Calculations on a Zr atom (bonded to 6 O at 2.05 to 2.22 Å and 1 Cl at 2.40 Å; bonded to the added Cl; 1.7 Å into the orthorhombic Hf0.5Zr0.5O2 from the interface) at an O vacancy with added Cl (charge +1; 0.6 Å into the orthorhombic Hf0.5Zr0.5O2 from the interface) in a stack of orthorhombic Hf$_{0.5}$Zr$_{0.5}$O$_{2}$(100)/amorphous SiO$_{2}$ stack with PBEsol ΔSCF on HSE06 geometries (remark: atoms' shifts narrowly missed their lab check; one small model of the interface; the alloy is an ordered stand-in) yield a core-level Zr 3d binding-energy shift (relative to the mean line inside the orthorhombic Hf0.5Zr0.5O2 without the defect) of 0.05 eV, an initial-state part of the Zr 3d shift (relative to the mean line inside the orthorhombic Hf0.5Zr0.5O2 without the defect) of 0.03 eV and a final-state (screening) part of the Zr 3d shift (relative to the mean line inside the orthorhombic Hf0.5Zr0.5O2 without the defect) of 0.02 eV. Calculations on C on O's site next to Ga on Zr's site in monoclinic ZrO2 in P21/c (charge -3, on the O site with 4 Zr at 2.15 to 2.27 Å, atom: Zr with 6 O at 2.07 to 2.31 Å and 1 C at 2.18 Å, 2.2 Å from the defect) with r2SCAN ΔSCF (remark: such values missed their lab check, which had only other elements) yield a core-level Zr 3d binding-energy shift (relative to the perfect crystal) of -1.63 eV, an initial-state part of the Zr 3d shift (relative to the perfect crystal) of -1.27 eV and a final-state (screening) part of the Zr 3d shift (relative to the perfect crystal) of -0.36 eV. With HSE06 ΔSCF, we obtain for a Zr atom (bonded to 5 O at 2.00 to 2.13 Å; 2.4 Å from the defect's centre; 0.4 Å into the amorphous ZrO2 from the interface) at an O vacancy (charge 0; 2.0 Å into the amorphous Al2O3 from the interface) in a stack of amorphous ZrO2 on amorphous Al2O3 (remark: atoms' shifts narrowly missed their lab check; one small model of the interface) a core-level Zr 3d binding-energy shift (relative to the same atom without the defect) of -0.44 eV. With r2SCAN ΔSCF on HSE06 geometries, we obtain for a Zr atom (bonded to 1 H at 1.83 Å and 4 O at 1.97 to 2.18 Å; bonded to the added H; 1.1 Å into the amorphous SiO2 from the SiO2/ZrO2 interface nearest the channel's upper face) at interstitial H (charge -1; 2.7 Å into the amorphous SiO2 from the SiO2/ZrO2 interface nearest the channel's upper face) in a stack of ZrO$_{2}$ on Si(001) with an interfacial SiO$_{2}$ layer (remark: atoms' shifts narrowly missed their lab check; one small model of the interface; a final state kept from drawing electrons into an empty level; includes this model's interface dipole) a core-level Zr 3d binding-energy shift (relative to the mean line inside the amorphous ZrO2 without the defect) of -0.23 eV. Calculations on a Zr atom (bonded to 5 O at 2.08 to 2.18 Å, 1 F at 2.24 Å and 1 N at 2.73 Å; bonded to the added F; 2.7 Å into the amorphous ZrO2 from the electrode's outer plane) at F on O's site (1.9 Å into the amorphous ZrO2 from the electrode's outer plane) in a stack of amorphous ZrO$_{2}$ layer between (001)-oriented TiN electrodes with an additional 5.2 oxygen atoms per square nanometre with PBEsol ΔSCF on r2SCAN geometries (remark: atoms' shifts narrowly missed their lab check; one small model of the interface; a final state screened by an electron from the metal, up to 1 eV under the poorly screened one) yield a core-level Zr 3d binding-energy shift (relative to the same atom without the defect) of 0.16 eV, an initial-state part of the Zr 3d shift (relative to the same atom without the defect) of 0.26 eV and a final-state (screening) part of the Zr 3d shift (relative to the same atom without the defect) of -0.10 eV. With LAK ΔSCF on r2SCAN geometries, we obtain for a Zr atom (bonded to 4 O at 2.08 to 2.35 Å and 1 Ti at 3.72 Å; 1.9 Å from the defect's centre; 2.8 Å into the orthorhombic Hf0.5Zr0.5O2 from the electrode's outer plane that the polarization points towards) at an O vacancy (4.4 Å into the orthorhombic Hf0.5Zr0.5O2 from the electrode's outer plane that the polarization points towards) in a stack of TiN(111)/o-Hf$_{0.5}$Zr$_{0.5}$O$_{2}$/TiN(111) capacitor (remark: atoms' shifts narrowly missed their lab check; one small model of the interface; the stack's own moments are left out; without the defect, a final state screened by an electron from the metal, up to 1 eV under the poorly screened one; a final state screened by an electron from the metal, up to 1 eV under the poorly screened one) a core-level Zr 3d binding-energy shift (relative to the same atom without the defect) of -0.35 eV. Calculations on Al-site Zr next to Al-site Zr in AlN (charge -2, atom: Zr with 5 N at 2.14 to 2.73 Å and 1 Zr at 2.74 Å, part of the defect) with HSE06 ΔSCF on r2SCAN geometries (remark: such values missed their lab check, which had only other elements; less sure, as charge may have moved towards the hole) yield a core-level Zr 3d binding-energy shift (relative to Zr on Al's site at charge +1) of -4.84 eV.